Crystal & System & Theory & Remark & Stable charge with the Fermi level at the VBM of amorphous Al2O3 [e] & Stable charge with the Fermi level at the CBM of amorphous Al2O3 [e] \\
\hline
hydrogen interstitial close to the amorphous Al$_{2}$O$_{3}$/amorphous SiO$_{2}$ interface & site in a-Al$_{2}$O$_{3}$ at 3.0 Å from interface no. 1, bound to 1 O in the +1 state and to 2 Al in the -1 state & r²SCAN & one site in one model; shallow levels aren't counted; its depth differs with its charge & 1 & -1 \\